Simulation summary

When orthorhombic AgBi₂IrO₈ (Cmmm) is calculated with r²SCAN (remark: metallic, and in good metals electrons carry most of the heat), the ratio of bulk to shear moduli (K/G) is 2.81, the longitudinal acoustic velocity is 4.70 km s⁻¹, the transverse speed of sound is 2.31 km s⁻¹, the mean sound velocity v_m is 2.59 km s⁻¹, the T_Debye is 326 K and the minimum lattice contribution to the thermal conductivity is 0.92 W m-1 K-1.

When triclinic Ag₄Al₃ (P-1) is calculated with r²SCAN (remark: metallic, and in good metals electrons carry most of the heat), the ratio of bulk to shear moduli (K/G) is 2.89, the longitudinal acoustic velocity is 4.52 km s⁻¹, the transverse speed of sound is 2.20 km s⁻¹, the mean sound velocity v_m is 2.47 km s⁻¹, the T_Debye is 290 K and the minimum lattice contribution to the thermal conductivity is 0.77 W m-1 K-1.

When Y6Bi3SbAs2 (C2/m) is calculated with r2SCAN+rVV10 (remark: metallic, and in good metals electrons carry most of the heat), the ratio of bulk to shear moduli (K/G) is 1.59, the longitudinal acoustic velocity is 4.24 km s⁻¹, the transverse speed of sound is 2.48 km s⁻¹, the mean sound velocity v_m is 2.75 km s⁻¹, the T_Debye is 268 K and the minimum lattice contribution to the thermal conductivity is 0.55 W m-1 K-1.

We ran r2SCAN+rVV10 on monoclinic CsUO₃Br (P2₁/m) and found that its ratio of bulk to shear moduli (K/G) is 1.79, its longitudinal acoustic velocity is 2.91 km s⁻¹, its transverse speed of sound is 1.65 km s⁻¹, its mean sound velocity v_m is 1.83 km s⁻¹, its T_Debye is 191 K and its minimum lattice contribution to the thermal conductivity is 0.42 W m-1 K-1.

We ran r²SCAN on monoclinic ordered RhSn₀.₇₅Ge₀.₂₅ (Pm) (remark: metallic, and in good metals electrons carry most of the heat) and found that its ratio of bulk to shear moduli (K/G) is 2.70, its longitudinal acoustic velocity is 4.59 km s⁻¹, its transverse speed of sound is 2.29 km s⁻¹, its mean sound velocity v_m is 2.56 km s⁻¹, its T_Debye is 292 K and its minimum lattice contribution to the thermal conductivity is 0.74 W m-1 K-1.

We ran r²SCAN on hexagonal ScHf₃ (P6₃/mmc) (remark: metallic, and in good metals electrons carry most of the heat) and found that its ratio of bulk to shear moduli (K/G) is 1.57, its longitudinal acoustic velocity is 4.07 km s⁻¹, its transverse speed of sound is 2.39 km s⁻¹, its mean sound velocity v_m is 2.65 km s⁻¹, its T_Debye is 279 K and its minimum lattice contribution to the thermal conductivity is 0.62 W m-1 K-1.

We ran r2SCAN+rVV10 on SrCaZnSbAs (Cmc21) and found that its ratio of bulk to shear moduli (K/G) is 1.44, its longitudinal acoustic velocity is 4.38 km s⁻¹, its transverse speed of sound is 2.63 km s⁻¹, its mean sound velocity v_m is 2.91 km s⁻¹, its T_Debye is 290 K and its minimum lattice contribution to the thermal conductivity is 0.60 W m-1 K-1.

We ran r2SCAN+rVV10 on rhombohedral Y₂GeSe (R-3m) (remark: metallic, and in good metals electrons carry most of the heat) and found that its ratio of bulk to shear moduli (K/G) is 1.52, its longitudinal acoustic velocity is 4.97 km s⁻¹, its transverse speed of sound is 2.95 km s⁻¹, its mean sound velocity v_m is 3.26 km s⁻¹, its T_Debye is 333 K and its minimum lattice contribution to the thermal conductivity is 0.71 W m-1 K-1.

We ran r²SCAN on h-WO₃ (P6₃/mcm) and found that its ratio of bulk to shear moduli (K/G) is 1.88, its longitudinal acoustic velocity is 6.21 km s⁻¹, its transverse speed of sound is 3.46 km s⁻¹, its mean sound velocity v_m is 3.86 km s⁻¹, its T_Debye is 465 K and its minimum lattice contribution to the thermal conductivity is 1.2 W m-1 K-1. As measured, WO3 (phase not stated) has a Debye temperature of 380 K (1 to 55 K, calorimetric, heat capacity).

When cubic ordered Sr₀.₇₅Ca₀.₂₅Au (Im-3m) is calculated with r²SCAN (remark: metallic, and in good metals electrons carry most of the heat), the ratio of bulk to shear moduli (K/G) is 2.31, the longitudinal acoustic velocity is 2.92 km s⁻¹, the transverse speed of sound is 1.53 km s⁻¹, the mean sound velocity v_m is 1.71 km s⁻¹, the T_Debye is 171 K and the minimum lattice contribution to the thermal conductivity is 0.37 W m-1 K-1.

When tetragonal TaVRh₂ (P4/mmm) is calculated with r²SCAN (remark: metallic, and in good metals electrons carry most of the heat), the ratio of bulk to shear moduli (K/G) is 2.26, the longitudinal acoustic velocity is 5.49 km s⁻¹, the transverse speed of sound is 2.89 km s⁻¹, the mean sound velocity v_m is 3.24 km s⁻¹, the T_Debye is 393 K and the minimum lattice contribution to the thermal conductivity is 1.0 W m-1 K-1.

When triclinic C₁₂H₁₄N₂O₃S (P-1) is calculated with r2SCAN+rVV10, the ratio of bulk to shear moduli (K/G) is 2.41, the longitudinal acoustic velocity is 3.71 km s⁻¹, the transverse speed of sound is 1.92 km s⁻¹, the mean sound velocity v_m is 2.14 km s⁻¹, the T_Debye is 305 K and the minimum lattice contribution to the thermal conductivity is 0.96 W m-1 K-1.

We ran r²SCAN on hexagonal Ca₆AlN₅ (P6₃/mcm) and found that its ratio of bulk to shear moduli (K/G) is 2.28, its longitudinal acoustic velocity is 6.81 km s⁻¹, its transverse speed of sound is 3.59 km s⁻¹, its mean sound velocity v_m is 4.01 km s⁻¹, its T_Debye is 462 K and its minimum lattice contribution to the thermal conductivity is 1.2 W m-1 K-1.

We ran r2SCAN+rVV10 on rhombohedral SrBi₂SnS₆ (R3) and found that its ratio of bulk to shear moduli (K/G) is 4.74, its longitudinal acoustic velocity is 3.83 km s⁻¹, its transverse speed of sound is 1.55 km s⁻¹, its mean sound velocity v_m is 1.76 km s⁻¹, its T_Debye is 176 K and its minimum lattice contribution to the thermal conductivity is 0.44 W m-1 K-1.

We ran r²SCAN on Zr2FeNi3 (R-3m) (remark: metallic, and in good metals electrons carry most of the heat) and found that its ratio of bulk to shear moduli (K/G) is 2.05, its longitudinal acoustic velocity is 5.69 km s⁻¹, its transverse speed of sound is 3.09 km s⁻¹, its mean sound velocity v_m is 3.45 km s⁻¹, its T_Debye is 424 K and its minimum lattice contribution to the thermal conductivity is 1.1 W m-1 K-1.

We ran r2SCAN+rVV10 on orthorhombic SrTeS₃ (P2₁2₁2₁) and found that its ratio of bulk to shear moduli (K/G) is 1.71, its longitudinal acoustic velocity is 3.85 km s⁻¹, its transverse speed of sound is 2.20 km s⁻¹, its mean sound velocity v_m is 2.45 km s⁻¹, its T_Debye is 249 K and its minimum lattice contribution to the thermal conductivity is 0.54 W m-1 K-1.

When Ti2NbMo (Cmcm) is calculated with r²SCAN (remark: metallic, and in good metals electrons carry most of the heat), the ratio of bulk to shear moduli (K/G) is 4.59, the longitudinal acoustic velocity is 5.31 km s⁻¹, the transverse speed of sound is 2.18 km s⁻¹, the mean sound velocity v_m is 2.47 km s⁻¹, the T_Debye is 287 K and the minimum lattice contribution to the thermal conductivity is 0.82 W m-1 K-1.

We ran r²SCAN on tetragonal La₂FeRuAs₂O₂ (P-4m2) (remark: metallic, and in good metals electrons carry most of the heat) and found that its ratio of bulk to shear moduli (K/G) is 2.07, its longitudinal acoustic velocity is 4.70 km s⁻¹, its transverse speed of sound is 2.55 km s⁻¹, its mean sound velocity v_m is 2.84 km s⁻¹, its T_Debye is 322 K and its minimum lattice contribution to the thermal conductivity is 0.79 W m-1 K-1.

When monoclinic C₆H₅N₅ (Cc) is calculated with r2SCAN+rVV10, the ratio of bulk to shear moduli (K/G) is 2.35, the longitudinal acoustic velocity is 4.58 km s⁻¹, the transverse speed of sound is 2.38 km s⁻¹, the mean sound velocity v_m is 2.67 km s⁻¹, the T_Debye is 377 K and the minimum lattice contribution to the thermal conductivity is 1.2 W m-1 K-1.

We ran r²SCAN on orthorhombic NaB(OH)₄ (P2₁2₁2₁) and found that its ratio of bulk to shear moduli (K/G) is 2.06, its longitudinal acoustic velocity is 5.51 km s⁻¹, its transverse speed of sound is 2.99 km s⁻¹, its mean sound velocity v_m is 3.34 km s⁻¹, its T_Debye is 494 K and its minimum lattice contribution to the thermal conductivity is 1.6 W m-1 K-1.

We ran r2SCAN+rVV10 on monoclinic ordered AgIn₀.₅Ga₀.₅TeSe (C2) and found that its ratio of bulk to shear moduli (K/G) is 3.52, its longitudinal acoustic velocity is 3.43 km s⁻¹, its transverse speed of sound is 1.56 km s⁻¹, its mean sound velocity v_m is 1.76 km s⁻¹, its T_Debye is 171 K and its minimum lattice contribution to the thermal conductivity is 0.39 W m-1 K-1.

We ran r²SCAN on hexagonal ScZrB₄ (P6/mmm) (remark: metallic, and in good metals electrons carry most of the heat) and found that its ratio of bulk to shear moduli (K/G) is 0.98, its longitudinal acoustic velocity is 10.3 km s⁻¹, its transverse speed of sound is 6.75 km s⁻¹, its mean sound velocity v_m is 7.40 km s⁻¹, its T_Debye is 1016 K and its minimum lattice contribution to the thermal conductivity is 2.8 W m-1 K-1.

We ran r²SCAN on Sr2HfNbO6 (P4/mmm) (remark: metallic, and in good metals electrons carry most of the heat) and found that its ratio of bulk to shear moduli (K/G) is 1.89, its longitudinal acoustic velocity is 6.80 km s⁻¹, its transverse speed of sound is 3.79 km s⁻¹, its mean sound velocity v_m is 4.22 km s⁻¹, its T_Debye is 526 K and its minimum lattice contribution to the thermal conductivity is 1.4 W m-1 K-1.

We ran r2SCAN+rVV10 on C5H6AgN3O2 (Fdd2) and found that its ratio of bulk to shear moduli (K/G) is 1.92, its longitudinal acoustic velocity is 4.19 km s⁻¹, its transverse speed of sound is 2.32 km s⁻¹, its mean sound velocity v_m is 2.59 km s⁻¹, its T_Debye is 348 K and its minimum lattice contribution to the thermal conductivity is 1.0 W m-1 K-1.

We ran r²SCAN on AuRhTeO6 (P-31c) and found that its ratio of bulk to shear moduli (K/G) is 4.10, its longitudinal acoustic velocity is 4.81 km s⁻¹, its transverse speed of sound is 2.06 km s⁻¹, its mean sound velocity v_m is 2.33 km s⁻¹, its T_Debye is 304 K and its minimum lattice contribution to the thermal conductivity is 0.95 W m-1 K-1.

We ran r²SCAN on YHfCu2Sn2 (P-3m1) (remark: metallic, and in good metals electrons carry most of the heat) and found that its ratio of bulk to shear moduli (K/G) is 1.68, its longitudinal acoustic velocity is 4.42 km s⁻¹, its transverse speed of sound is 2.55 km s⁻¹, its mean sound velocity v_m is 2.83 km s⁻¹, its T_Debye is 309 K and its minimum lattice contribution to the thermal conductivity is 0.71 W m-1 K-1.

We ran r²SCAN on tetragonal V₄SiSb₂ (I4/mcm) (remark: metallic, and in good metals electrons carry most of the heat) and found that its ratio of bulk to shear moduli (K/G) is 1.14, its longitudinal acoustic velocity is 5.38 km s⁻¹, its transverse speed of sound is 3.42 km s⁻¹, its mean sound velocity v_m is 3.76 km s⁻¹, its T_Debye is 436 K and its minimum lattice contribution to the thermal conductivity is 1.0 W m-1 K-1.

We ran r²SCAN on tetragonal La₃Ni₄P₄O₂ (I4/mmm) (remark: metallic, and in good metals electrons carry most of the heat) and found that its ratio of bulk to shear moduli (K/G) is 2.04, its longitudinal acoustic velocity is 5.24 km s⁻¹, its transverse speed of sound is 2.85 km s⁻¹, its mean sound velocity v_m is 3.18 km s⁻¹, its T_Debye is 374 K and its minimum lattice contribution to the thermal conductivity is 0.95 W m-1 K-1.

When monoclinic NaH₃Se₂O₆ (P2₁/c) is calculated with r²SCAN, the ratio of bulk to shear moduli (K/G) is 1.50, the longitudinal acoustic velocity is 3.54 km s⁻¹, the transverse speed of sound is 2.10 km s⁻¹, the mean sound velocity v_m is 2.33 km s⁻¹, the T_Debye is 303 K and the minimum lattice contribution to the thermal conductivity is 0.82 W m-1 K-1.

We ran r²SCAN on Rh6Sn3B2Bi2 (P-62m) (remark: metallic, and in good metals electrons carry most of the heat) and found that its ratio of bulk to shear moduli (K/G) is 2.48, its longitudinal acoustic velocity is 4.66 km s⁻¹, its transverse speed of sound is 2.39 km s⁻¹, its mean sound velocity v_m is 2.67 km s⁻¹, its T_Debye is 311 K and its minimum lattice contribution to the thermal conductivity is 0.80 W m-1 K-1.

We ran r²SCAN on orthorhombic LiZn(CO₃)(OH) (Pmn2₁) and found that its ratio of bulk to shear moduli (K/G) is 3.64, its longitudinal acoustic velocity is 5.30 km s⁻¹, its transverse speed of sound is 2.38 km s⁻¹, its mean sound velocity v_m is 2.68 km s⁻¹, its T_Debye is 365 K and its minimum lattice contribution to the thermal conductivity is 1.2 W m-1 K-1.

When cubic K₄CaPu₃O₁₂ (Im-3m) is calculated with r²SCAN, the ratio of bulk to shear moduli (K/G) is 1.86, the longitudinal acoustic velocity is 5.40 km s⁻¹, the transverse speed of sound is 3.02 km s⁻¹, the mean sound velocity v_m is 3.36 km s⁻¹, the T_Debye is 402 K and the minimum lattice contribution to the thermal conductivity is 1.0 W m-1 K-1.